DFT results

Task: estimate the PBEsol result for tetragonal Zn<sub>2</sub>AsI in I-42d (carriers: holes, per-atom: 0.05).
Answer: superconducting transition temperature at a doping of 0.05 holes per atom 0.6 K, superconducting T<sub>c</sub> from an anisotropic calculation at a hole concentration of 0.05 per atom 0.7 K, electron-phonon coupling strength at a hole concentration of 0.05 per atom 0.45 and Allen–Dynes logarithmic average frequency (0.05 holes/atom) 8.6 meV